Computed values

[PBEsol] B2 RuAl (Pm-3m), -2.4% uniaxial strain along [001]: ρ_0λ within the basal plane = 5.645 10⁻¹⁶ Ω m², c-axis resistivity scaling figure of merit (ρ_0λ) = 5.179 10⁻¹⁶ Ω m², E(ε) − E(0) = 6.040 meV atom⁻¹, longitudinal stress in uniaxial tension (+) or compression (−) = -6.255 GPa
[HSE06] Ti2CO (I41/amd): C33 = 377.0 GPa, C44 = 158.3 GPa, VRH Poisson's ratio = 0.209, aggregate compressional wave velocity V_P = 9.569 km/s, transverse elastic wave velocity in the polycrystal = 5.804 km/s, elastic-constant Debye temperature T_D = 891.4 K